Simulation summary

* clean Si(001)-2×1, reaction PH3(g) → PH2* + H* (dissociative adsorption; PH2 goes to the Si atom and H to the C atom) at the two atoms of one dimer (bare Si and bare C), 2.36 nm² cell: r²SCAN+rVV10 (remark: the adsorbed state is at another site) zero-point energy correction to the activation energy from the adsorbed state -0.08 eV, ΔZPE_ads before reaction 0.09 eV
* (111) surface of silicon with one H atop every top-layer Si atom, etch step (*Si)SiF3 + HF(g) → *SiH + SiF4(g) (HF breaking the last Si-Si back bond), simulation cell with a 1.15 nm² cross-section parallel to the surface: r²SCAN+rVV10 zero-point correction to the activation barrier from the adsorbed state -0.12 eV, zero-point contribution to the energy of the transition state above the separated reactants -0.06 eV, zero-point energy correction to the pre-reaction adsorption energy 0.06 eV, ΔE_ZPE for the reaction, from isolated reactants to isolated products 0.02 eV
* bare Si(001)-2×1 surface, reaction Si2H6(g) → Si2H5* + H* (dissociative adsorption; Si2H5 goes to the Ga atom and H to the Si atom) at the two atoms of one dimer (bare Si and bare Ga), cell cross-section 2.36 nm² parallel to the surface: r²SCAN+rVV10 zero-point energy correction to the activation energy from the adsorbed state -0.01 eV, zero-point vibrational contribution to the energy of the activated complex, relative to the separated reactants -0.01 eV, ΔZPE_ads before reaction 0.00 eV
* amorphous Si3N4 with 4.3 NH2 and 4.3 NH per nm², etch step (*N)2(*NH)Si(NH2) + H2O(g) → (*N)(*NH)Si(NH2)(OH) + *NH (H2O breaking the Si-N back bond (to *N)), at the Si that starts bonded to N at 1.71, N at 1.71, N at 1.81 and N at 1.85 Å, whose 1.85 Å bond breaks, 1.16 nm² cell: r²SCAN+rVV10 (remark: one patch of a glass that a learned potential made; one site of one small amorphous model; the surface is metastable, as it has a lower form) ZPE correction to the activation energy from the adsorbed state 0.00 eV, zero-point energy difference, transition state minus isolated reactants 0.12 eV, ZPE correction to E_ads (before reaction) 0.11 eV
* bare monoclinic ZrO2(-111), etch step *ZrF + HF(g) → *ZrF-F + H (on 1 O) (HF splitting its H-F bond; once the site has reacted with 1 HF), 1.33 nm² cell: r²SCAN+rVV10 (remark: the saddle covers only a later part of the step) ΔE_ZPE for the forward barrier, taken from the beginning of the path -0.01 eV, zero-point contribution to the energy of the transition state above the separated reactants 0.11 eV
* OH-terminated amorphous HfO2 (6.7 OH/nm²), reaction O-H* + AlEt3 → O-AlEt2* + C2H6 (first ligand exchange), cell cross-section 1.19 nm² parallel to the surface: r²SCAN+rVV10 (remark: one patch of a glass that a learned potential made) zero-point energy correction to the activation energy from the adsorbed state -0.07 eV, zero-point vibrational contribution to the energy of the activated complex, relative to the separated reactants -0.03 eV, ΔZPE_ads before reaction 0.04 eV, change in zero-point energy from the separated reactants to the separated products 0.07 eV
* α-cristobalite SiO2(101) surface with a single-silanol density of 4.9 nm⁻², reaction O-Si(nPr)(OMe)2* + H2O + H2O → O-Si(nPr)(OH)(OMe)* + MeOH + H2O (co-reactant's ligand exchange; following O-H* + Si(nPr)(OMe)3 → O-Si(nPr)(OMe)2* + MeOH; the grafted Si is bonded to one O of the surface), cell cross-section 1.63 nm² parallel to the surface: r²SCAN+rVV10 zero-point energy correction to the activation energy from the adsorbed state 0.01 eV, zero-point vibrational contribution to the energy of the activated complex, relative to the separated reactants 0.23 eV, zero-point correction to the co-adsorption energy of both molecules before reaction 0.22 eV, change in zero-point energy from the separated reactants to the separated products 0.05 eV
* (0001) surface of GaN with hydrogen coverage outside the reaction site and a single indium atom in the nearest like top-layer position not bonded to that site, reaction NH2* + H* → NH3(g) (recombinative desorption) at two neighbouring top atoms (Ga-NH2 and Ga-H), H-covered to 0.75 monolayer, 1.05 nm² periodic surface cell: r²SCAN+rVV10 ZPE correction to the barrier -0.04 eV, ZPE contribution to the reaction energy, taken to the separated products 0.02 eV
* clean GaAs(110), reaction Al (adatom) + Ga (top layer) → Al (top layer) + Ga (adatom) (an adatom's exchange into the top layer), 1.35 nm² cell: r²SCAN+rVV10 ZPE correction to the barrier -0.01 eV, ΔZPE of reaction 0.01 eV
* clean Ge-terminated Si(001)-(2×1), reaction S (adatom) + Ge (top layer) → S (top layer) + Ge (adatom) (an adatom's exchange into the top layer), cell cross-section 2.36 nm² parallel to the surface: r²SCAN+rVV10 (remark: its electronic state is in doubt) ZPE correction to the barrier -0.04 eV
* Re(0001) with 3.8×10¹⁴ Cl/cm² on its terrace, etch step *ReO3 + *Cl → ReO3Cl(g) (the Re is an adatom, and takes Cl from the terrace), simulation cell with a 1.05 nm² cross-section parallel to the surface: r²SCAN+rVV10 (remark: other bonds change too) ΔZPE of the barrier -0.04 eV, ΔE_ZPE for the reaction to the separated products -0.01 eV
* clean Si(001)-2×1, reaction SiH4(g) → SiH3* + H* (dissociative adsorption) at the two atoms of one dimer (bare Ge and bare Ge), 2.36 nm² cell: r²SCAN+rVV10 zero-point energy correction to the activation energy from the adsorbed state -0.05 eV, zero-point vibrational contribution to the energy of the activated complex, relative to the separated reactants -0.01 eV, ΔZPE_ads before reaction 0.04 eV, ZPE correction to the reaction energy, separated reactants → product 0.04 eV